DFT results

According to r²SCANh, the yttrium magnesium aluminum carbide YMg5Al9C10 (Cm) has a calculated least direct gap of 1.82 eV, a calculated band gap with spin-orbit coupling of 1.81 eV, a density of 3.21 g/cm³ and an energy above competing phases of 44 meV/atom.

According to r²SCAN+rVV10, a (1 1 0) slab of lithium gallium sulfide LiGaS2 (I-42d) has a surface energy of 0.7 J/m².

At the r²SCAN+U level, CuAlF5 (C2/c) shows a bulk modulus of 61 GPa.

At the HSE06, of the electrons alone, at long wavelengths level, TaInNF3 (Cmc2_1) shows a birefringence of 0.842 and a refractive index of 1.925.

According to r2SCAN, the VSn5Zn5LiN12 (0 1 0) surface (Pc) (remark: may be polar) has a surface energy of 1.5 J/m².

At the r2SCAN level, the magnesium aluminum titanium nitride MgAl2TiN4 (Pmn2_1) shows a density of 3.33 g/cm³, an energy above competing phases of 75 meV/atom and a cohesive energy of 5.61 eV/atom.

At the r2SCAN level, the Ca-Au-Zn compound CaAu4Zn2 (I4/mmm) shows a resistivity at 300 K of a square wire 8 nm wide in r2SCAN of 35.4 μΩ cm.

According to Eliashberg theory (on r²SCAN's linear response, with PBEsol's spin-orbit correction), the hafnium titanium nitride HfTi3N4 (Pm-3m) (spin-orbit: if heavy) has a superconducting temperature by isotropic Eliashberg theory of 13.9 K, a superconducting temperature by anisotropic Eliashberg theory in r2SCAN, with any correction for spin-orbit coupling of 14.4 K, an electron-phonon coupling λ of 0.87, a logarithmic mean energy of the phonons that couple in r2SCAN, with any correction for spin-orbit coupling of 27.5 meV, a Sommerfeld coefficient γ in r2SCAN, with any correction for spin-orbit coupling of 14.69 mJ/(mol K²) and a London penetration depth without defects in r2SCAN, with any correction for spin-orbit coupling of 35 nm.